formula & symmetry & method & formation energy [eV/atom] \\
\hline
monoclinic ordered Ga$_{0.5}$Al$_{0.375}$In$_{0.125}$As$_{0.75}$Sb$_{0.25}$ & #8 & r2SCAN & -0.40 \\